Relaxed structures from a DFT study of one V atom on free-standing monolayer 1T-PtSe2 with one Pt vacancy

They can include metastable forms and reference structures, such as a clean host or a free molecule. Learned potentials proposed many of the starting structures, and made any amorphous part.

A slab (Pt15Se32V, net moment 1 μB), relaxed in r2SCAN+rVV10:
48
Lattice="14.737 0 0 -7.3685 12.7626 0 0 0 17" pbc="T T F"
Se 1.852 1.093 6.441
Se 12.824 1.132 6.433
Se 5.539 1.018 6.521
Se 9.212 1.032 6.524
Se 3.702 4.219 6.508
Se -3.742 10.559 6.51
Se 0.009 10.597 6.538
Se -0.038 4.216 6.574
Se 7.398 4.199 6.582
Se 11.039 4.182 6.572
Se -1.858 7.392 6.555
Se 1.84 7.426 6.572
Se 9.182 7.406 6.586
Se 5.565 7.475 6.622
Se 3.776 10.541 6.583
Se 7.446 12.525 7.371
Pt -3.714 12.722 7.793
Pt 3.729 12.72 7.788
Pt 5.513 3.147 7.86
Pt 9.192 3.129 7.914
Pt -1.812 3.16 7.925
Pt 1.837 3.171 7.861
Pt -0.007 6.345 7.885
Pt 3.673 6.338 7.883
Pt 7.368 6.329 7.921
Pt 11.054 6.328 7.9
Pt -1.872 9.531 7.851
Pt 1.873 9.515 7.889
Pt 9.224 9.481 7.926
Pt -0.019 12.732 7.871
Pt 5.503 9.481 8.038
Se -5.495 11.61 9.135
Se -1.914 11.67 9.147
Se 3.663 2.072 9.156
Se 7.337 2.072 9.217
Se -1.826 5.277 9.23
Se 1.825 5.256 9.205
Se 5.496 5.26 9.21
Se 9.215 5.261 9.235
Se -3.595 8.428 9.249
Se -0.021 8.474 9.209
Se 7.388 8.464 9.24
Se 1.852 11.67 9.205
Se 11.07 2.08 9.285
Se 3.529 8.367 9.327
Se 0.038 2.425 9.409
Se 5.474 11.628 9.364
V 3.663 12.683 10.567

A slab (Pt15Se32V, net moment 1 μB), relaxed in r2SCAN+rVV10:
48
Lattice="14.737 0 0 -7.3685 12.7626 0 0 0 17" pbc="T T F"
Se 2.054 1.042 6.853
Se 5.538 1.035 6.942
Se 9.196 1.044 6.938
Se 12.693 1.039 6.856
Se 0.003 4.107 7.048
Se 7.37 4.159 6.992
Se 0 10.533 7.026
Se 7.353 12.312 7.02
Se 3.676 4.206 7.062
Se 11.065 4.216 7.067
Se -1.836 7.348 7.103
Se 1.843 7.347 7.089
Se -3.699 10.519 7.109
Se 3.703 10.536 7.088
Se 9.161 7.549 7.302
Se 5.594 7.558 7.298
Pt 1.833 3.008 8.345
Pt 12.913 3.009 8.349
Pt 5.541 3.144 8.341
Pt 9.2 3.148 8.343
Pt -3.619 12.71 8.338
Pt 0.001 12.702 8.292
Pt 3.623 12.721 8.337
Pt 0.006 6.244 8.393
Pt 3.676 6.305 8.443
Pt -1.824 9.477 8.411
Pt 1.837 9.481 8.394
Pt 7.371 6.339 8.483
Pt 11.071 6.31 8.46
Pt -5.451 9.623 8.649
Pt 5.462 9.632 8.62
V 7.369 11.754 9.367
Se 7.371 2.056 9.64
Se 1.805 11.664 9.645
Se 0.003 1.828 9.702
Se 3.724 2.056 9.675
Se 11.017 2.063 9.676
Se -1.81 5.121 9.703
Se 1.824 5.118 9.696
Se 5.535 5.233 9.74
Se 9.204 5.234 9.745
Se 0.016 8.382 9.731
Se -1.798 11.664 9.653
Se 3.563 8.381 9.812
Se -3.521 8.365 9.855
Se 7.364 9.287 10.147
Se -5.063 11.639 10.063
Se 5.058 11.638 10.062

A slab (Pt15Se32V, net moment 3 μB), relaxed in r2SCAN+rVV10:
48
Lattice="14.737 0 0 -7.3685 12.7626 0 0 0 17" pbc="T T F"
Se 12.81 1.115 6.978
Se 9.25 1.042 7.259
Se 1.791 1.07 7.276
Se 5.532 1.054 7.272
Se 0.032 4.243 7.261
Se 3.686 4.239 7.278
Se 7.383 4.247 7.265
Se 11.093 4.234 7.259
Se -1.835 7.442 7.259
Se 1.847 7.444 7.279
Se 9.224 7.448 7.272
Se 5.542 7.454 7.277
Se -3.702 10.648 7.261
Se 0.008 10.634 7.259
Se 3.712 10.617 7.261
Se 7.34 10.678 7.274
V 14.385 0.203 8.527
Pt 3.642 0.007 8.583
Pt -1.798 3.134 8.56
Pt 1.845 3.182 8.618
Pt 5.536 3.182 8.597
Pt 9.235 3.178 8.58
Pt -3.667 6.368 8.588
Pt 0.008 6.374 8.591
Pt 3.695 6.377 8.595
Pt 7.383 6.38 8.597
Pt -1.848 9.577 8.575
Pt 1.855 9.571 8.591
Pt 5.537 9.576 8.617
Pt 9.185 9.608 8.583
Pt 0.022 12.757 8.588
Pt 3.757 12.756 8.561
Se 3.69 2.119 9.923
Se 7.392 2.124 9.909
Se 11.089 2.108 9.899
Se -1.821 5.252 9.887
Se 1.853 5.321 9.93
Se 5.537 5.314 9.92
Se 9.226 5.302 9.909
Se -3.69 8.514 9.901
Se -0.003 8.512 9.91
Se 3.689 8.501 9.93
Se 7.38 8.51 9.922
Se -1.848 11.704 9.901
Se 1.911 11.717 9.887
Se -5.631 11.761 9.85
Se 0.028 2.154 10.021
Se 5.517 11.663 10.022

A slab (Pt15Se32V, net moment 1 μB), relaxed in r2SCAN+rVV10:
48
Lattice="14.737 0 0 -7.3685 12.7626 0 0 0 17" pbc="T T F"
Se 5.509 1.022 7.133
Se 9.235 1.023 7.133
Se 1.933 1.098 7.066
Se 12.812 1.098 7.065
Se 0.004 4.23 7.132
Se 3.691 4.196 7.111
Se 7.372 4.216 7.139
Se 11.053 4.196 7.11
Se -1.838 7.407 7.117
Se 1.845 7.407 7.118
Se 5.547 7.435 7.149
Se 9.197 7.435 7.15
Se -3.733 10.596 7.128
Se 0.004 10.62 7.09
Se 3.74 10.596 7.127
V 7.374 10.421 7.213
Pt 3.676 6.336 8.447
Pt 11.068 6.336 8.446
Pt -1.84 9.535 8.43
Pt 1.848 9.535 8.431
Se 7.372 12.612 8.359
Pt 5.527 3.15 8.46
Pt 9.217 3.15 8.459
Pt -1.831 3.169 8.469
Pt 1.838 3.169 8.47
Pt 7.372 6.339 8.474
Pt 0.004 6.356 8.458
Pt 5.511 9.511 8.518
Pt 9.233 9.511 8.52
Pt -3.691 12.728 8.46
Pt 0.004 12.725 8.45
Pt 3.698 12.728 8.458
Se 3.684 2.091 9.792
Se 7.372 2.086 9.786
Se 11.06 2.091 9.79
Se -1.845 5.292 9.773
Se 1.852 5.292 9.774
Se 5.52 5.279 9.783
Se 9.225 5.279 9.782
Se 0.003 8.498 9.753
Se 7.371 8.473 9.809
Se -1.857 11.654 9.765
Se 1.865 11.655 9.765
Se 0.004 2.374 9.935
Se -3.496 8.375 9.893
Se 3.504 8.376 9.894
Se -5.443 11.589 9.856
Se 5.449 11.589 9.855

A slab (Pt15Se32V, net moment 3 μB), relaxed in r2SCAN+rVV10:
48
Lattice="14.737 0 0 -7.3685 12.7626 0 0 0 17" pbc="T T F"
Se 13.111 1.416 6.82
Pt 3.933 12.631 6.916
Se 3.633 10.25 7.086
Se 9.109 1.034 7.204
Se 1.964 1.075 7.196
Se 5.544 1.004 7.322
Se 3.694 4.216 7.307
Se 7.384 4.209 7.312
Se 11.055 4.234 7.312
Se 0.021 4.272 7.282
Se -1.859 7.411 7.34
Se 1.823 7.412 7.331
Se 5.536 7.447 7.342
Se -3.743 10.591 7.323
Se 9.184 7.462 7.363
Se -0.013 10.58 7.353
Se 7.349 12.618 8.428
Pt 1.845 3.145 8.601
Pt 5.537 3.147 8.634
Pt 9.229 3.137 8.63
Pt -1.814 3.182 8.582
Pt 3.679 6.338 8.641
Pt -3.69 12.725 8.635
Pt 7.363 6.345 8.656
Pt 11.037 6.346 8.664
Pt -0.011 6.355 8.661
Pt -1.889 9.535 8.657
Pt 1.827 9.506 8.67
Pt 5.493 9.522 8.679
Pt 9.179 9.534 8.708
Pt 0 12.702 8.675
V 3.576 12.7 9.271
Se -0.011 2.027 9.839
Se 3.683 2.095 9.954
Se 7.386 2.086 9.963
Se -1.847 5.26 9.986
Se 1.827 5.252 9.959
Se 5.521 5.271 9.962
Se 9.2 5.268 9.977
Se 3.608 8.426 10.014
Se -3.654 8.452 10.02
Se -0.045 8.458 10.027
Se 7.335 8.504 9.963
Se -5.527 11.651 9.967
Se -1.886 11.654 9.992
Se 11.094 2.23 10.058
Se 5.568 11.563 10.096
Se 1.671 11.538 10.18

A slab (Pt15Se32V, net moment 3 μB), relaxed in r2SCAN+rVV10:
48
Lattice="14.737 0 0 -7.3685 12.7626 0 0 0 17" pbc="T T F"
Se 13.248 1.209 6.792
Pt 11.074 0.26 6.868
Se 8.836 1.095 7.015
Se 1.963 1.019 7.199
Se 0.03 4.224 7.196
Se 11.046 4.162 7.219
Se 3.755 10.518 7.229
Se 5.481 0.991 7.296
Se 3.683 4.222 7.266
Se 7.346 4.225 7.266
Se -1.857 7.388 7.253
Se 1.857 7.441 7.264
Se 9.177 7.451 7.337
Se -3.753 10.568 7.325
Se -0.026 10.577 7.308
Se 5.549 7.502 7.352
Pt 9.187 3.1 8.541
Pt 12.923 3.092 8.481
Se 7.425 12.561 8.483
Pt 1.843 3.124 8.555
Pt 5.511 3.147 8.596
Pt 0.006 6.333 8.555
Pt 7.362 6.339 8.639
Pt 11.046 6.293 8.577
Pt 3.682 6.354 8.603
Pt -1.882 9.495 8.612
Pt 1.848 9.548 8.623
Pt -3.693 12.694 8.645
Pt -0.063 12.7 8.622
Pt 9.194 9.5 8.726
Pt 5.555 9.541 8.759
V 3.674 12.553 9.214
Se -0.009 2 9.796
Se 3.672 2.088 9.935
Se 7.355 2.08 9.912
Se 11.072 2.144 9.933
Se -1.829 5.196 9.857
Se 1.822 5.245 9.884
Se 9.222 5.208 9.906
Se 5.51 5.268 9.932
Se -0.008 8.419 9.934
Se -3.624 8.37 9.969
Se 3.599 8.437 9.985
Se 7.371 8.453 10.002
Se -5.452 11.588 10.044
Se -1.891 11.597 9.99
Se 1.661 11.573 10.116
Se 5.645 11.549 10.208

A slab (Pt15Se32V, net moment 3 μB), relaxed in r2SCAN+rVV10:
48
Lattice="14.737 0 0 -7.3685 12.7626 0 0 0 17" pbc="T T F"
Se 12.878 1.097 6.978
Se 7.387 10.607 6.978
Se 9.27 1.044 7.111
Se 5.511 1.057 7.098
Se 3.668 4.247 7.097
Se 7.356 4.249 7.087
Se 0.001 4.25 7.076
Se 11.047 4.26 7.068
Se -1.842 7.447 7.078
Se 9.211 7.441 7.068
Se 1.848 7.459 7.089
Se 5.537 7.509 7.111
Se -3.689 10.642 7.077
Se 0.013 10.637 7.089
Se 3.711 10.653 7.1
Se 1.728 0.999 7.15
Pt 7.38 0.003 8.41
Pt 11.115 0.005 8.438
Pt 1.806 3.153 8.416
Pt 5.51 3.184 8.423
Pt 9.213 3.19 8.407
Pt 12.895 3.185 8.381
Pt -3.683 6.384 8.403
Pt 0.004 6.381 8.401
Pt 3.691 6.393 8.41
Pt 7.367 6.387 8.407
Pt -1.842 9.579 8.401
Pt 1.857 9.583 8.418
Pt 5.56 9.627 8.438
Pt 9.204 9.579 8.382
Pt -3.736 12.754 8.417
V 7.009 12.557 8.474
Se -0.039 2.083 9.724
Se 3.656 2.114 9.738
Se 7.366 2.127 9.739
Se 11.07 2.145 9.737
Se -1.836 5.307 9.721
Se 1.845 5.314 9.726
Se 5.523 5.319 9.739
Se 9.205 5.317 9.719
Se -3.692 8.522 9.721
Se 0.005 8.513 9.732
Se 3.714 8.527 9.739
Se 7.39 8.518 9.738
Se -5.586 11.691 9.726
Se -1.846 11.707 9.726
Se 1.871 11.719 9.739
Se 5.432 11.646 10.022

A slab (Pt15Se32V, net moment 3 μB), relaxed in r2SCAN+rVV10:
48
Lattice="14.737 0 0 -7.3685 12.7626 0 0 0 17" pbc="T T F"
Se -3.779 10.542 6.334
Se -0.003 10.594 6.345
Se 5.5 1.024 6.357
Se 9.204 1.018 6.364
Se 3.592 4.161 6.441
Se 7.336 4.185 6.374
Se 11.025 4.188 6.374
Se -1.861 7.399 6.351
Se 1.835 7.408 6.361
Se 5.529 7.425 6.407
Se 9.153 7.372 6.384
Se 3.782 10.604 6.38
Se 1.676 1.043 6.453
Se 12.999 1.022 6.486
Se -0.024 4.225 6.454
Pt -3.725 12.719 7.646
Pt 5.487 3.127 7.71
Pt 9.187 3.129 7.708
Pt 3.665 6.341 7.704
Pt 7.335 6.299 7.719
Pt 11.026 6.333 7.684
Pt -0.018 6.378 7.712
Pt 9.149 9.402 7.749
Pt -1.882 9.535 7.656
Pt 1.874 9.549 7.664
Pt -0.013 12.712 7.681
Pt 3.716 12.728 7.702
Pt 1.773 3.155 7.834
Pt 12.871 3.199 7.795
Pt 5.562 9.51 7.764
V -0.021 0.502 8.257
Se -5.634 11.618 8.709
Se 7.339 2.069 9.018
Se 5.49 5.253 9.043
Se 9.195 5.258 9.034
Se -0.01 8.507 9.008
Se 3.627 8.45 9.034
Se -1.89 11.657 8.971
Se 1.85 11.665 8.991
Se 5.533 11.662 9.048
Se 3.659 2.025 9.062
Se 11.012 2.082 9.054
Se 1.823 5.343 9.071
Se -1.88 5.361 9.052
Se -3.598 8.411 9.056
Se 7.339 8.42 9.06
Se -0.114 2.541 9.443
Se -6.324 12.558 10.666

A slab (Pt15Se32V, net moment 3 μB), relaxed in r2SCAN+rVV10:
48
Lattice="14.737 0 0 -7.3685 12.7626 0 0 0 17" pbc="T T F"
Se 7.366 4.142 6.317
Se -1.844 7.387 6.281
Se 1.842 7.386 6.282
Se 5.56 7.371 6.261
Se 9.173 7.375 6.263
Se -3.771 10.597 6.327
Se -0.001 10.579 6.315
Se 3.767 10.598 6.327
Se 5.482 0.979 6.36
Se 9.253 0.979 6.361
Se 3.652 4.144 6.362
Se 11.081 4.144 6.361
Se -0.001 4.169 6.422
Se 1.687 0.95 6.545
Se 13.046 0.951 6.545
Pt 3.704 6.333 7.601
Pt 7.367 6.293 7.617
Pt 11.029 6.334 7.6
Pt -0.002 6.35 7.646
Pt -1.876 9.518 7.612
Pt 1.873 9.518 7.612
Pt 5.569 9.477 7.636
Pt 9.164 9.479 7.639
Pt 5.522 3.108 7.671
Pt 9.212 3.108 7.671
Pt -3.734 12.679 7.72
Pt -0.001 12.686 7.66
Pt 3.732 12.679 7.722
Pt 1.855 3.144 7.792
Pt 12.88 3.146 7.793
V -0.004 0.332 8.352
Se -3.671 8.421 8.932
Se 3.669 8.421 8.932
Se 7.366 8.416 8.928
Se -0.001 8.471 8.944
Se 7.367 2.052 8.984
Se 5.526 5.262 8.959
Se 9.208 5.262 8.958
Se -1.886 5.371 8.999
Se 1.881 5.369 9
Se -5.517 11.506 9.045
Se 5.513 11.501 9.045
Se -1.853 11.616 8.974
Se 1.85 11.616 8.975
Se 3.702 2.049 9.061
Se 11.033 2.051 9.062
Se -0.003 2.755 9.439
Se -0.028 0.825 10.739

A slab (Pt15Se32V, net moment 3 μB), relaxed in r2SCAN+rVV10:
48
Lattice="14.737 0 0 -7.3685 12.7626 0 0 0 17" pbc="T T F"
Se 1.924 1.125 6.978
Se 5.485 1.052 7.261
Se 9.202 1.064 7.274
Se 12.941 1.08 7.275
Se 3.642 4.244 7.262
Se 11.048 4.249 7.279
Se -0.034 4.253 7.262
Se 7.351 4.258 7.268
Se -1.849 7.454 7.281
Se 1.833 7.452 7.261
Se 5.51 7.458 7.274
Se 9.192 7.464 7.279
Se -3.714 10.627 7.262
Se -0.01 10.644 7.261
Se 3.699 10.658 7.262
Se 7.394 10.688 7.275
V 0.346 0.214 8.526
Pt 3.609 0.003 8.562
Pt 7.344 0.005 8.59
Pt 11.092 0.017 8.584
Pt 1.796 3.144 8.562
Pt 5.499 3.189 8.582
Pt 9.198 3.192 8.599
Pt 12.889 3.192 8.618
Pt -0.011 6.384 8.593
Pt 3.665 6.378 8.59
Pt 7.352 6.39 8.599
Pt 11.039 6.387 8.597
Pt -1.857 9.581 8.593
Pt 1.845 9.587 8.577
Pt 5.549 9.618 8.584
Pt 9.197 9.586 8.619
Se 5.628 11.772 9.85
Se 3.645 2.118 9.901
Se 7.342 2.134 9.911
Se 11.045 2.129 9.924
Se -1.856 5.33 9.932
Se 1.819 5.262 9.889
Se 5.508 5.312 9.911
Se 9.198 5.324 9.922
Se -3.692 8.511 9.932
Se 0 8.522 9.913
Se 3.687 8.524 9.903
Se 7.354 8.521 9.924
Se -1.914 11.727 9.889
Se 1.845 11.714 9.903
Se -0.031 2.164 10.022
Se -5.522 11.674 10.022
